DFT (r2SCAN) run on cubic Y₂O₃, Ge atom occupying an Y lattice site, on Y bonded to 6 O at 2.28 Å on average, magnetization 0 μB per cell at charge +1 and 1 μB per cell at charge 0 (remark: one charge is never the lowest (negative U); from an extrapolated curve; such values missed their lab check) finished: relaxation energy (charge 0, from the geometry of charge +1) = 1.65 eV
DFT (r2SCAN) run on NbN (P-6m2), interstitial Ga (remark: not checked against measurements) finished: solution energy (against bulk Ga) = 9.61 eV